gaseous Pt(CO)2(NCMe), name: (acetonitrile)dicarbonylplatinum | B2GP-PLYP-D3(BJ)//ωB97X-D3(BJ) (remark: not checked against measurements; the ion may have a lower form) | adiabatic EA (anion relaxes to weakly associated fragments) 0.91 eV
gaseous Sc(OiPr)2, name: diisopropoxoscandium | ωB97M-V//ωB97X-D3(BJ) (remark: not checked against measurements) | adiabatic electron affinity Eea 0.69 eV